DFT results

When Ca3PbSn2 in Cmcm is calculated with r2SCAN, for the best-conducting or the mean polarisation, the lowest plasmon energy for the most conductive or the average polarisation is 0.76 eV. We ran r2SCAN, for the best-conducting or the mean polarisation on Pd3Ag5Cd8 in Pmm2 and found that its lowest plasmon energy for the most conductive or the average polarisation is 7.91 eV. When CaIn2Pb in P4/mmm is calculated with r2SCAN, for the best-conducting or the mean polarisation, the lowest plasmon energy for the most conductive or the average polarisation is 11.80 eV. When Y2InGe2 in P4/mbm is calculated with r2SCAN, for the best-conducting or the mean polarisation (remark: above a zero of ε1 at 0.98 eV that is too damped to count), the lowest plasmon energy for the most conductive or the average polarisation is 14.54 eV. When BaMg4B5 in P4/mmm is calculated with r2SCAN, for the best-conducting or the mean polarisation (remark: above a zero of ε1 at 5.47 eV that is too damped to count), the lowest plasmon energy for the most conductive or the average polarisation is 13.34 eV. We ran r2SCAN, for the best-conducting or the mean polarisation on Li9Hg in R-3m and found that its lowest plasmon energy for the most conductive or the average polarisation is 7.27 eV. We ran r2SCAN, for the best-conducting or the mean polarisation on Ta2Nb3 in Fmmm (wavelength: 827, thickness: 10) and found that its lowest plasmon energy for the most conductive or the average polarisation is 13.70 eV. We ran r2SCAN, for the best-conducting or the mean polarisation on YAl4B in P6/mmm and found that its lowest plasmon energy for the most conductive or the average polarisation is 15.81 eV. We ran r2SCAN, for the best-conducting or the mean polarisation on NaW3O9 in P-3m1 (wavelength: 633, thickness: 10) and found that its lowest plasmon energy for the most conductive or the average polarisation is 1.74 eV. When Th3PbC in Pm-3m (wavelength: 450, thickness: 10) is calculated with PBEsol, for the best-conducting or the mean polarisation, the lowest plasmon energy for the most conductive or the average polarisation is 8.30 eV. We ran r2SCAN, for the best-conducting or the mean polarisation on Zr2SeS2 in C2/m and found that its lowest plasmon energy for the most conductive or the average polarisation is 19.90 eV. We ran r2SCAN, for the best-conducting or the mean polarisation on ZrPtSb in F-43m and found that its lowest plasmon energy for the most conductive or the average polarisation is 14.58 eV.